[DFT (PBEsol)] MgZn3Te4 (space group No. 121), [110] axis strained uniaxially by -0.8%: lattice parameter along the a axis = 6.142 Å, lattice constant c = 12.37 Å, density = 5.201 g/cm^3, mean NN distance = 2.646 Å, minimum distance from Te to its nearest neighbors = 2.626 Å, distance from Te to its farthest first-shell neighbor = 2.767 Å
[DFT (PBEsol)] TiMoSi4 (space group Amm2), -2.4% biaxial strain in the (100) plane: lattice parameter along the a axis = 3.713 Å, b lattice parameter = 3.376 Å, lattice constant c = 13.16 Å, density = 5.156 g/cm^3, mean NN distance = 2.512 Å, minimum distance from Mo to its nearest neighbors = 2.581 Å
[rSCAN] Pb5S3Se2 (space group R-3m) (remark: doubtful: it includes the strain energy of another functional's geometry): ΔEf = -0.7 eV/atom
[PET-OMat-S (machine-learned potential)] Ga3AlP4 (space group No. 160), +2.25% [1-100]/[11-20] shear strain: elastic strain energy = 1.686 meV/atom, shearing stress = 1.166 GPa
[DFT (r2SCAN)] cubic lutetium dihydride: lattice parameter along the a axis = 4.993 Å, density = 9.445 g/cm^3, mean NN distance = 2.162 Å, minimum distance from Lu to its nearest neighbors = 2.162 Å, distance from Lu to its farthest first-shell neighbor = 2.162 Å; vs measured: a = 5.033 Å (fluorite type), density 9.22 g/cm³ (fluorite)
[PET-OMAD-S (machine-learned potential)] AlCu (space group No. 123) (remark: doubtful: it relaxed to a cell whose proportions differ from the given one's by over 8%): softest optical mode frequency at q = 0 (negative if unstable) = 224.1 cm^-1
[PET-OMat-S+D3(BJ) (machine-learned potential)] In3GaSbAs3 (space group No. 25), +1% biaxial strain parallel to (001): elastic strain energy = 1.167 meV/atom, average of the two in-plane principal stresses (tension taken as positive) = 0.654 GPa
[rev-vdW-DF2] HfZrSe3Te (space group P3m1): ΔEf = -1.2 eV/atom
[DFT (PBE)] germanium monoxide, two-dimensional crystal: electron affinity (EA) = 2.8 eV
[DFT (PBEsol)] RbLaTiO4 (space group I4mm): softest optical mode frequency at q = 0 (negative if unstable) = -61.58 cm^-1, average high-frequency dielectric constant = 4.196
[DFT (PBEsol)] YSc2InN4 (space group No. 119), [110] axis strained uniaxially by -3%: average lateral strain = 0.686 %
[SevenNet-0 (machine-learned potential)] Cu2HgSnO4 (space group I-42m): softest optical mode frequency at q = 0 (negative if unstable) = -53.82 cm^-1